First-principles data

## tetragonal Mo3Si4 (I4/mmm), interstitial hydrogen
r2SCAN results
single-atom hydrogen binding energy in the host: -0.40 eV
change in cell volume induced by one extra hydrogen atom: 3.0 Å^3
net cell magnetic moment change ΔM for one added H atom: 0.00 μ_B

## hexagonal CaPd5 (P6/mmm), interstitial hydrogen
r2SCAN results
single-atom hydrogen binding energy in the host: 0.44 eV
change in cell volume induced by one extra hydrogen atom: -8.1 Å^3
net cell magnetic moment change ΔM for one added H atom: 0.00 μ_B

## BaNiGe (Pnma), interstitial H
r2SCAN results
single-atom hydrogen binding energy in the host: 0.24 eV
change in cell volume induced by one extra hydrogen atom: 4.7 Å^3
net cell magnetic moment change ΔM for one added H atom: 0.00 μ_B

## hexagonal Zr2InN (P63/mmc), interstitial hydrogen
r2SCAN results
single-atom hydrogen binding energy in the host: -0.05 eV
change in cell volume induced by one extra hydrogen atom: 1.3 Å^3
net cell magnetic moment change ΔM for one added H atom: 0.00 μ_B

## monoclinic Hf2CoP (P21/m), interstitial hydrogen
r2SCAN results
remark: in a cell of 16 atoms
single-atom hydrogen binding energy in the host: 0.63 eV
change in cell volume induced by one extra hydrogen atom: 1.6 Å^3

## tetragonal Ni3Cu (I4/mmm), interstitial hydrogen
r2SCAN results
single-atom hydrogen binding energy in the host: -0.10 eV
change in cell volume induced by one extra hydrogen atom: 2.2 Å^3
net cell magnetic moment change ΔM for one added H atom: -0.44 μ_B
net magnetic moment reduction caused by one added H atom: 0.44 μ_B

## cubic La12Ni6Ge (Im-3), interstitial hydrogen
r2SCAN results
single-atom hydrogen binding energy in the host: 0.93 eV
change in cell volume induced by one extra hydrogen atom: 2.5 Å^3
net cell magnetic moment change ΔM for one added H atom: 0.00 μ_B

## hexagonal ordered Hf0.5Ti0.5Pd3 (P63/mmc), interstitial hydrogen
r2SCAN results
single-atom hydrogen binding energy in the host: -0.41 eV
change in cell volume induced by one extra hydrogen atom: 3.2 Å^3
net cell magnetic moment change ΔM for one added H atom: 0.00 μ_B

## tetragonal LuNi4As2 (P42/mnm), interstitial hydrogen
r2SCAN results
single-atom hydrogen binding energy in the host: -0.06 eV
change in cell volume induced by one extra hydrogen atom: 3.9 Å^3
net cell magnetic moment change ΔM for one added H atom: 0.00 μ_B

## orthorhombic NbNiAs (Pnma), interstitial hydrogen
PBEsol results
single-atom hydrogen binding energy in the host: -0.59 eV
change in cell volume induced by one extra hydrogen atom: 2.6 Å^3
net cell magnetic moment change ΔM for one added H atom: 0.00 μ_B

## zinc-blende GeSi (F-43m), interstitial H
r2SCAN results
remark: may include the filling of a band
single-atom hydrogen binding energy in the host: -1.71 eV

## orthorhombic LuNi4As (Cmmm), interstitial hydrogen
r2SCAN results
single-atom hydrogen binding energy in the host: 0.17 eV
change in cell volume induced by one extra hydrogen atom: 2.8 Å^3
net cell magnetic moment change ΔM for one added H atom: 0.00 μ_B

## orthorhombic Ti4Ni2P3 (Amm2), interstitial hydrogen
r2SCAN results
single-atom hydrogen binding energy in the host: -0.09 eV
change in cell volume induced by one extra hydrogen atom: 2.1 Å^3
net cell magnetic moment change ΔM for one added H atom: 0.00 μ_B

## monoclinic LaMg11Zn (C2/m), interstitial hydrogen
r2SCAN results
single-atom hydrogen binding energy in the host: 0.17 eV
change in cell volume induced by one extra hydrogen atom: 1.6 Å^3
net cell magnetic moment change ΔM for one added H atom: 0.00 μ_B

## cubic ordered Mg0.75Cd0.25Se (P-43m), interstitial hydrogen
r2SCAN+rVV10 results
single-atom hydrogen binding energy in the host: -2.00 eV
change in cell volume induced by one extra hydrogen atom: 1.8 Å^3
net cell magnetic moment change ΔM for one added H atom: 1 μ_B

## tetragonal V3B2 (P4/mbm), interstitial hydrogen
r2SCAN results
single-atom hydrogen binding energy in the host: 0.10 eV
change in cell volume induced by one extra hydrogen atom: 2.2 Å^3
net cell magnetic moment change ΔM for one added H atom: 0.00 μ_B

## Fe2P-type palladium silicide, interstitial hydrogen
r2SCAN results
single-atom hydrogen binding energy in the host: -0.72 eV
change in cell volume induced by one extra hydrogen atom: 4.4 Å^3
net cell magnetic moment change ΔM for one added H atom: 0.00 μ_B

## hexagonal ThCoSn (P-62m), interstitial hydrogen
r2SCAN results
single-atom hydrogen binding energy in the host: 0.49 eV
change in cell volume induced by one extra hydrogen atom: 7.3 Å^3
net cell magnetic moment change ΔM for one added H atom: 0.00 μ_B

## tetragonal PrCd2Sn (P4/mmm), interstitial hydrogen
r2SCAN+rVV10 results
remark: 4f moments left out
single-atom hydrogen binding energy in the host: -0.04 eV
change in cell volume induced by one extra hydrogen atom: 2.9 Å^3
net cell magnetic moment change ΔM for one added H atom: 0.00 μ_B

## orthorhombic IrGe (Pnma), interstitial hydrogen
r2SCAN results
single-atom hydrogen binding energy in the host: -0.48 eV
change in cell volume induced by one extra hydrogen atom: 3.5 Å^3
net cell magnetic moment change ΔM for one added H atom: 0.00 μ_B

## monoclinic Ca2Nd2FeNb3O14 (P2/c), interstitial hydrogen
r2SCAN results
remark: may include the filling of a band
single-atom hydrogen binding energy in the host: -0.33 eV

## tetragonal SmPd2Ga2 (I4/mmm), interstitial hydrogen
r2SCAN results
remark: 4f moments left out
single-atom hydrogen binding energy in the host: -0.07 eV
change in cell volume induced by one extra hydrogen atom: 2.5 Å^3
net cell magnetic moment change ΔM for one added H atom: 0.00 μ_B

## hexagonal PrMg5 (P6/mmm), interstitial hydrogen
revTPSS results
remark: in a cell of 12 atoms
single-atom hydrogen binding energy in the host: 0.34 eV
change in cell volume induced by one extra hydrogen atom: -1.3 Å^3

## CaPdZn (Pnma), interstitial H
BEEF-vdW results
single-atom hydrogen binding energy in the host: -0.13 eV
change in cell volume induced by one extra hydrogen atom: 3.7 Å^3
net cell magnetic moment change ΔM for one added H atom: 0.00 μ_B

## monoclinic V5C2 (C2/c), interstitial hydrogen
r2SCAN results
single-atom hydrogen binding energy in the host: 0.39 eV
change in cell volume induced by one extra hydrogen atom: 1.3 Å^3
net cell magnetic moment change ΔM for one added H atom: 0.00 μ_B

## tetragonal Ti4Ga2AlGe5 (I-4m2), interstitial hydrogen
r2SCAN results
single-atom hydrogen binding energy in the host: -0.10 eV
change in cell volume induced by one extra hydrogen atom: 2.0 Å^3
net cell magnetic moment change ΔM for one added H atom: 0.00 μ_B

## tetragonal HfNbO4 (I41md), interstitial hydrogen
r2SCAN results
single-atom hydrogen binding energy in the host: -0.84 eV
change in cell volume induced by one extra hydrogen atom: -4.5 Å^3
net cell magnetic moment change ΔM for one added H atom: 3 μ_B

## cubic ordered Sn0.125Ge0.875 (P-43m), interstitial hydrogen
r2SCAN results
single-atom hydrogen binding energy in the host: -1.43 eV
change in cell volume induced by one extra hydrogen atom: 16.7 Å^3
net cell magnetic moment change ΔM for one added H atom: 0.00 μ_B

## tetragonal CuAl8 (I4/mmm), interstitial hydrogen
r2SCAN results
single-atom hydrogen binding energy in the host: -0.71 eV
change in cell volume induced by one extra hydrogen atom: 3.3 Å^3
net cell magnetic moment change ΔM for one added H atom: 0.00 μ_B

## orthorhombic Ti5Bi (Cmmm), interstitial hydrogen
r2SCAN+rVV10 results
single-atom hydrogen binding energy in the host: 0.78 eV
change in cell volume induced by one extra hydrogen atom: 1.5 Å^3
net cell magnetic moment change ΔM for one added H atom: 0.11 μ_B

## tetragonal Pd7AgAs2 (I4/mmm), interstitial hydrogen
r2SCAN results
single-atom hydrogen binding energy in the host: -0.09 eV
change in cell volume induced by one extra hydrogen atom: 2.9 Å^3
net cell magnetic moment change ΔM for one added H atom: 0.00 μ_B

## hexagonal IrZn15 (P-6m2), interstitial hydrogen
r2SCAN results
single-atom hydrogen binding energy in the host: -0.72 eV
change in cell volume induced by one extra hydrogen atom: 5.7 Å^3